According to rev-vdW-DF2, the reaction Ru(MeCp)2* → Ru(MeCp)* + (MeCp)* on Ru(0001) precovered with 1.3 (MeCp) per nm² (slab cell with a surface area of 1.59 nm²) (remark: DFT didn't follow the whole path) has a breaking Ru-C bond distance at the TS of 2.21 Å, a magnitude of the TS imaginary frequency with the slab atoms held fixed of 108 cm-1, a net charge on the adsorbate at the saddle point (Bader partitioning) of -0.31 e and a ZPE correction to E$_{a}$,fwd of -0.10 eV.
At the rev-vdW-DF2 level, the reaction Ru(acac)2(CO)2* → Ru(acac)2(CO)* + CO* on Al-terminated RuAl(100) precovered with 4.3 C2H5 per nm² (1.61 nm² cell, acac: acetylacetonate) shows a breaking Ru-C bond distance at the TS of 2.53 Å, a magnitude of the TS imaginary frequency with the slab atoms held fixed of 172 cm-1, a net charge on the adsorbate at the saddle point (Bader partitioning) of -3.26 e and a ZPE correction to E$_{a}$,fwd of -0.07 eV.